{"formula": "ZrBaNaF₇", "sg": "Pnma", "xc": "r²SCAN", "per-atom electron population of the occupied Ba(5p) states": 6.0, "barium 5p band centre (filled states only, valence band top at zero) [eV]": -8.47, "per-atom electron population of the occupied Zr(4d) states": 1.5, "zirconium 4d band centre (filled states only, valence band top at zero) [eV]": -2.77, "per-atom electron population of the occupied F(2p) states": 5.7, "fluorine 2p band centre (filled states only, valence band top at zero) [eV]": -1.55}